First-principles data

Ca2GaAl2 [C2/m], neutral Al vacancy (4-fold site), 30-atom cell, from the pure elements | GGA-PBEsol | ΔE_f: 1.30 eV
ZrCu4Al8 [Immm], neutral Al vacancy (14-fold site), 26-atom cell, from the pure elements | HSE (remark: doubtful: it includes the strain energy of another functional's geometry) | ΔE_f: 0.55 eV
Cs2GeBr6 [Fm-3m, cubic], neutral vacant germanium site (Va(Ge)), 36-atom supercell, elemental reference states | PBEsol+D3(BJ) (remark: doubtful: it includes the strain energy of another functional's geometry) | ΔE_f: 4.91 eV
Sn2Sb2Te5 [P-3m1, trigonal], neutral interstitial hydrogen (H(i)), 36-atom supercell, elemental reference states | PET-OMAD-S (machine-learned potential) (remark: doubtful: it includes the strain energy of another functional's geometry) | ΔE_f: 0.76 eV
Cd5MgSTe5 [P3m1, trigonal], neutral sulfur-on-tellurium antisite defect (S(Te)) (site 3 of 5), 36-atom supercell, elemental reference states | LDA (remark: doubtful: it includes the strain energy of another functional's geometry) | ΔE_f: -0.23 eV
Ag5IrSc6 [C2/m, monoclinic], neutral iridium-on-silver antisite defect (Ir(Ag)) (site 2 of 3), 36-atom supercell, elemental reference states | LDA (remark: doubtful: it includes the strain energy of another functional's geometry) | ΔE_f: -1.24 eV
InY3La12 [P4/mmm, tetragonal], neutral lanthanum-on-yttrium antisite defect (La(Y)) (site 1 of 2), 32-atom supercell, elemental reference states | HSE (remark: doubtful: it includes the strain energy of another functional's geometry) | ΔE_f: -0.02 eV
Ge7C [Imm2, orthorhombic], neutral carbon-on-germanium antisite defect (C(Ge)) (site 2 of 7), supercell size: 32 atoms, chemical potential limit: C-rich | optPBE-vdW (remark: doubtful: it includes the strain energy of another functional's geometry) | ΔE_f: 2.04 eV
Sn2Ag [I4/mmm, tetragonal], neutral vacant tin site (Va(Sn)), supercell size: 27 atoms, chemical potential limit: Ag-rich | LDA (remark: doubtful: it includes the strain energy of another functional's geometry) | ΔE_f: 1.11 eV
Ge5Si7 [P-4m2, tetragonal], neutral germanium-on-silicon antisite defect (Ge(Si)) (site 2 of 4), supercell size: 48 atoms, chemical potential limit: Ge-rich | r²SCAN | ΔE_f: 0.02 eV
Mo5VTi2N4 [Pmm2, orthorhombic], neutral vacant nitrogen site (Va(N)) (next to 5 Mo and 1 V), 24-atom supercell, elemental reference states | TPSS (remark: doubtful: it includes the strain energy of another functional's geometry) | ΔE_f: 1.21 eV
Sn2Se3 [Cc], neutral Se vacancy (site 2 of 3), 30-atom cell, Se-rich | r²SCAN | ΔE_f: 0.93 eV
ordered PbS0.2Se0.6Te0.2 [Cm, monoclinic], neutral lead-on-selenium antisite defect (Pb(Se)) (site 1 of 3), 30-atom supercell, elemental reference states | r²SCAN+rVV10 (remark: doubtful) | ΔE_f: 2.77 eV
Sc2CsF7 [Cmmm, orthorhombic], neutral vacant fluorine site (Va(F)) (site 3 of 3), 30-atom supercell, elemental reference states | GGA-PBEsol | ΔE_f: 5.82 eV
ZnBeMgTe3 [P3m1, trigonal], neutral vacant tellurium site (Va(Te)) (next to 3 Be and 1 Zn), 24-atom supercell, elemental reference states | GGA-PBEsol | ΔE_f: 3.39 eV
Pd2Ca2Sr [P4/mbm, tetragonal], neutral vacant strontium site (Va(Sr)), 30-atom supercell, elemental reference states | HSE (remark: doubtful: it includes the strain energy of another functional's geometry) | ΔE_f: 1.08 eV
V8Ni [I4/mmm], neutral O interstitial, 27-atom cell, V-rich | GGA-PBEsol | ΔE_f: -3.58 eV
In8NiMg2 [P4/mmm, tetragonal], neutral vacant magnesium site (Va(Mg)), 33-atom supercell, elemental reference states | r²SCAN | ΔE_f: 0.16 eV
CrWTa4 [P4/mmm, tetragonal], neutral tungsten-on-chromium antisite defect (W(Cr)), 24-atom supercell, elemental reference states | HSE (remark: doubtful: it includes the strain energy of another functional's geometry) | ΔE_f: -0.98 eV
RuTiBa2O6 [I4/mmm, tetragonal], neutral oxygen self-interstitial (O(i)), 30-atom supercell, elemental reference states | MACE-MPA-0 (machine-learned potential) | ΔE_f: 1.85 eV
HfZr3Ti4N4 [Pm], neutral N vacancy (next to 5 Ti and 1 Zr), 24-atom cell, from the pure elements | r²SCAN | ΔE_f: 4.33 eV
Hf3SnN2 [P63/mmc], neutral Sn-on-Hf antisite (6-fold site), 36-atom cell, from the pure elements | r²SCAN+SOC (remark: doubtful: it includes the strain energy of another functional's geometry) | ΔE_f: 7.02 eV
LaY2Pd9 [P4/mmm], neutral N interstitial, 24-atom cell, from the pure elements | r²SCAN | ΔE_f: 1.64 eV
PdZr2Ge2 [C2/m, monoclinic], neutral vacant zirconium site (Va(Zr)) (15-fold site), 30-atom supercell, elemental reference states | SG4 (remark: doubtful: it includes the strain energy of another functional's geometry) | ΔE_f: 3.89 eV